Mg4La5Ag [P4/mmm], Li substituting for Ag, 1 in 4 / HSE06 / DOS within ~0.4 eV of EF: 0.857 states/eV per atom
tetragonal YCo2Si2 [I4/mmm, No. 139], (100) surface, d_slab = 3.8 Å / r2SCAN / DOS within ~0.2 eV of EF: 0.867 states/eV per atom
Ti2NbRuAl4 [Pmmm] / HSE06 / DOS within ~0.4 eV of EF: 0.490 states/eV per atom
tetragonal CaNi8 [I4/mmm, No. 139], neutral H interstitial defect, calculated in a cell of 27 atoms / r2SCAN / DOS within ~0.4 eV of EF: 1.036 states/eV per atom / spin polarisation of the electronic states near the Fermi level: -72.35 % / net spin magnetization integrated over the cell: 13.88 μ_B / largest local magnetic moment (spin contribution): 0.707 μ_B